First-principles data

formula & case & theory & min. d(Co–Ru), adsorbate Co to surface Ru [Å] & min. d(C–Ru), adsorbate C to surface Ru [Å] & min. d(O–Ru), adsorbate O to surface Ru [Å] & largest change in Co–C bond distance upon adsorption [Å] & largest change in C–O bond distance upon adsorption [Å] & largest change in C–C bond distance upon adsorption [Å] \\
\hline
CoCp(CO)2 adsorbed on Ru(0001), with a quarter layer of O in hcp hollows (2×2) & coverage 0.99 per nm², intact & r2SCAN+rVV10 & 2.60 & 2.11 & 2.17 & 0.167 & 0.093 & -0.015 \\